Computed values

Compound & Symmetry & System & Method & Remark & Result \\
\hline
Ni10Cu2Zn4N3 & I4/mmm & (001) surface & the study of adsorption in HSE06 (starting from r²SCAN's structures) & - & ΔE_N* (HSE06) 0.57 eV; ΔE_O* (HSE06) 0.47 eV; E_ads(N) − E_ads(O) (HSE06) 0.10 eV \\
NiIr2 & No. 71 & (031) slab & the study of adsorption in HSE06 (starting from r²SCAN's structures) & - & ΔE_N* (HSE06) -0.52 eV; ΔE_O* (HSE06) 0.19 eV; E_ads(N) − E_ads(O) (HSE06) -0.72 eV \\
Zr2GeSi3 & No. 38 & (102) slab & the study of adsorption in HSE06 (starting from r²SCAN's structures) & on one of two sides that nearly tie & ΔE_N* (HSE06) -0.97 eV; E_ads(H) − E_ads(N) (HSE06) 0.37 eV \\
Ni12In4N3 & Im-3m & (100) surface & the study of adsorption in HSE06 (starting from r²SCAN's structures) & - & ΔE_N* (HSE06) -1.43 eV; ΔE_O* (HSE06) -1.10 eV; E_ads(N) − E_ads(O) (HSE06) -0.33 eV \\